Q: What does the study of a defect (r²SCAN, against HSE06's band edges) give for C on N's site in Li5ZnNbN4 (Pmmn)?
A: The defect formation energy at mid-gap under the most favorable growth conditions is 3.14 eV.

Q: What does the study of a defect (r²SCAN, against HSE06's band edges, with one trapped carrier's self-interaction removed) give for a Cu-on-Zn substitution (Cu_Zn) in ZnGaPS (Pmm2)?
A: The defect formation energy at mid-gap under the most favorable growth conditions is -0.09 eV.

Q: What does the study of a defect (r²SCAN, against HSE06's band edges) give for interstitial H in HfTiO4 (P-1)?
A: The defect formation energy at mid-gap under the most favorable growth conditions is 0.22 eV.

Task: estimate the the study of a defect (r²SCAN, against HSE06's band edges) result for H at an interstitial site (Hᵢ) in InGaSb₂ (I4̄2d).
Answer: defect formation energy at mid-gap under the most favorable growth conditions 1.76 eV

Task: estimate the the study of a defect (r²SCAN+rVV10, against HSE06's band edges, with one trapped carrier's self-interaction removed) result for a Rb-on-Sr substitution (Rb_Sr) in Sr₂PBr (R3̄m).
Answer: defect formation energy at mid-gap under the most favorable growth conditions 1.31 eV

Q: What does the study of a defect (r²SCAN, against HSE06's band edges, with one trapped carrier's self-interaction removed) give for a N-on-S substitution (N_S) in MgS (P6₃/mmc)?
A: The defect formation energy at mid-gap under the most favorable growth conditions is 0.85 eV.

Q: What does the study of a defect (r²SCAN, against HSE06's band edges) give for H at an interstitial site (Hᵢ) in CuMgHgInTe₄ (I4̄)?
A: The defect formation energy at mid-gap under the most favorable growth conditions is 1.59 eV.

Task: estimate the the study of a defect (r²SCAN+rVV10, against HSE06's band edges) result for H at an interstitial site (Hᵢ) in SbSe₂ (C2/m).
Answer: defect formation energy at mid-gap under the most favorable growth conditions 1.05 eV

Q: What does the study of a defect (r²SCAN+rVV10, against HSE06's band edges, with one trapped carrier's self-interaction removed) give for a Ga-on-Ge substitution (Ga_Ge) in low-temperature GeS₂ (Fdd2)?
A: The defect formation energy at mid-gap under the most favorable growth conditions is 0.35 eV.

Q: What does the study of a defect (r²SCAN, against HSE06's band edges) give for a Ga-on-Ge substitution (Ga_Ge) in Bi₂Ge₂O₇ (I4̄2d)?
A: The defect formation energy at mid-gap under the most favorable growth conditions is -0.13 eV.

Q: What does the study of a defect (r²SCAN, against HSE06's band edges, with one trapped carrier's self-interaction removed) give for an As-on-Se substitution (As_Se) in GeSiSe₄ (I4̄)?
A: The defect formation energy at mid-gap under the most favorable growth conditions is 0.96 eV.

Q: What does the study of a defect (r²SCAN+rVV10, against HSE06's band edges) give for H at an interstitial site (Hᵢ) in β-SnS?
A: The defect formation energy at mid-gap under the most favorable growth conditions is 1.49 eV.

Q: What does the study of a defect (r²SCAN, against HSE06's band edges) give for interstitial F in cubic Sc2O3 (Ia-3)?
A: The defect formation energy at mid-gap under the most favorable growth conditions is 0.47 eV and the interstitial incorporation energy of fluorine from its elemental phase, with the Fermi level at the centre of the band gap is -2.67 eV.

Task: estimate the the study of a defect (r²SCAN+rVV10, against HSE06's band edges) result for H at an interstitial site (Hᵢ) in CaPbTe₂ (R3̄m).
Answer: defect formation energy at mid-gap under the most favorable growth conditions 1.88 eV

Task: estimate the the study of a defect (r²SCAN+rVV10, against HSE06's band edges) result for H at an interstitial site (Hᵢ) in Pb₂Te₃ (C2/c).
Answer: defect formation energy at mid-gap under the most favorable growth conditions 1.45 eV

Q: What does the study of a defect (r²SCAN+rVV10, against HSE06's band edges) give for Sb on Te's site in SrCa2Te2I2 (R-3m)?
A: The defect formation energy at mid-gap under the most favorable growth conditions is 0.64 eV.

Task: estimate the the study of a defect (r²SCAN+rVV10, against HSE06's band edges, with one trapped carrier's self-interaction removed) result for a Te-on-I substitution (Te_I) in CsZn₃I₇ (P3m1).
Answer: defect formation energy at mid-gap under the most favorable growth conditions 0.14 eV

Task: estimate the the study of a defect (r²SCAN+rVV10, against HSE06's band edges) result for H at an interstitial site (Hᵢ) in AgZnGaTe₃ (C222₁).
Answer: defect formation energy at mid-gap under the most favorable growth conditions 1.93 eV

Task: estimate the the study of a defect (r²SCAN, against HSE06's band edges) result for a Cr-on-Ge substitution (Cr_Ge) in Ca₃Ge₇Si₅O₂₇ (P1).
Answer: defect formation energy at mid-gap under the most favorable growth conditions 0.45 eV

Q: What does the study of a defect (r²SCAN+rVV10, against HSE06's band edges) give for an O-site vacancy (V_O) in pyrochlore Tb₂Ge₂O₇?
A: The defect formation energy at mid-gap under the most favorable growth conditions is 0.76 eV.

Task: estimate the the study of a defect (r²SCAN+rVV10, against HSE06's band edges) result for interstitial H in Mg2SnSe2I2 (R-3m).
Answer: defect formation energy at mid-gap under the most favorable growth conditions 1.64 eV

Q: What does the study of a defect (r²SCAN+rVV10, against HSE06's band edges) give for interstitial H in CuGaGeSiP4 (I-4)?
A: The defect formation energy at mid-gap under the most favorable growth conditions is 1.88 eV.

Q: What does the study of a defect (r²SCAN, against HSE06's band edges) give for H at an interstitial site (Hᵢ) in Cu₂AlSi₂As₃Se₂ (Imm2)?
A: The defect formation energy at mid-gap under the most favorable growth conditions is 1.14 eV.

Q: What does the study of a defect (r²SCAN, against HSE06's band edges) give for H at an interstitial site (Hᵢ) in Be₂GeSiAs₄ (I4̄)?
A: The defect formation energy at mid-gap under the most favorable growth conditions is 2.07 eV.

Task: estimate the the study of a defect (r²SCAN+rVV10, against HSE06's band edges) result for an As-on-Te substitution (As_Te) in HgBe₂Te₃ (Pmn2₁).
Answer: defect formation energy at mid-gap under the most favorable growth conditions -0.35 eV

Task: estimate the the study of a defect (r²SCAN+rVV10, against HSE06's band edges, with one trapped carrier's self-interaction removed) result for Sb on Te's site in CsNdTe2 (R-3m).
Answer: defect formation energy at mid-gap under the most favorable growth conditions 0.89 eV

Q: What does the study of a defect (r²SCAN, against HSE06's band edges) give for a Ni-on-Cu substitution (Ni_Cu) in LiCuAl₂S₄ (I4̄)?
A: The defect formation energy at mid-gap under the most favorable growth conditions is 0.37 eV.

Task: estimate the the study of a defect (r²SCAN, against HSE06's band edges) result for N on O's site in Li4Ba6Sr6Ag2Sc6Hf3O24Te6 (Immm).
Answer: defect formation energy at mid-gap under the most favorable growth conditions 2.26 eV

Q: What does the study of a defect (r²SCAN, against HSE06's band edges) give for H at an interstitial site (Hᵢ) in CuSiAsS (R3m)?
A: The defect formation energy at mid-gap under the most favorable growth conditions is 1.80 eV.

Task: estimate the the study of a defect (r²SCAN, against HSE06's band edges) result for Fe on Co's site in CoSbS (P213).
Answer: defect formation energy at mid-gap under the most favorable growth conditions 0.73 eV

Q: What does the study of a defect (r²SCAN+rVV10, against HSE06's band edges) give for interstitial H in Be4PoSe3 (Pmm2)?
A: The defect formation energy at mid-gap under the most favorable growth conditions is 1.52 eV.

Q: What does the study of a defect (r²SCAN+rVV10, against HSE06's band edges, with one trapped carrier's self-interaction removed) give for B on C's site in GeSi5C6 (P31m)?
A: The defect formation energy at mid-gap under the most favorable growth conditions is 1.50 eV.